Simulation summary

[r2SCAN+U] Mn4B2S6O25 (P-3, trigonal), (0001) slab, terminated by Mn over 3 O: outer atoms move out from slab middle (Mn) = -0.71 Å
[r2SCAN with HSE06 band edges] In4Sn3O12 (P1, triclinic), Sn_i (remark: further charges may be stable): transition level above valence band (+4/+3) = 2.60 eV, transition level below conduction band (+4/+3) = 0.14 eV, transition level above valence band (+3/+2) = 2.67 eV, transition level below conduction band (+3/+2) = 0.08 eV, transition level above valence band (+2/+1) = 2.71 eV, transition level below conduction band (+2/+1) = 0.04 eV
[r²SCAN] Sc2CoIn (P4/mmm), Co and In on each other's sites, charge: 0: energy to exchange two nearby atoms = 1.16 eV
[r²SCAN] A15 Nb3Ga, (100) slab, terminated by a half layer of Nb over Nb2Ga: work function = 3.80 eV